## Mo3Se4S2 in No. 156
r²SCAN+rVV10 results
convex hull distance ΔE_hull: 20 meV/atom
cohesive energy per atom: 4.70 eV/atom
ρ: 6.05 g/cm3

## Cs2Sr2C3O9 in No. 199
r2SCAN results
convex hull distance ΔE_hull: 2 meV/atom
cohesive energy per atom: 5.58 eV/atom
ρ: 4.05 g/cm3

## spinel CdFe2O4 in Fd-3m
r²SCAN+U results
convex hull distance ΔE_hull: 15 meV/atom
ρ: 5.75 g/cm3
expt.: density = 5.76 g/cm³ (spinel, X-ray density)

## norbergite-type Fe3BO6
r²SCAN+U results
convex hull distance ΔE_hull: 3 meV/atom
ρ: 4.74 g/cm3

## Sr2P7Br in No. 198
r2SCAN results
convex hull distance ΔE_hull: 0.0 meV/atom
cohesive energy per atom: 3.73 eV/atom
ρ: 3.24 g/cm3

## Magnéli phase Ti7O13
r²SCAN+U results
convex hull distance ΔE_hull: 3 meV/atom
ρ: 4.23 g/cm3

## tetragonal spinel Zn2GeO4
r2SCAN results
convex hull distance ΔE_hull: 0.0 meV/atom
cohesive energy per atom: 4.35 eV/atom
ρ: 6.11 g/cm3
expt.: Zn2GeO4 (R-3): density = 4.823 g/cm³

## OsY4Br4 in No. 15
r²SCAN+rVV10 results
convex hull distance ΔE_hull: 0.0 meV/atom
cohesive energy per atom: 5.01 eV/atom
ρ: 5.64 g/cm3
ΔE_f with SOC: -1.459 eV/atom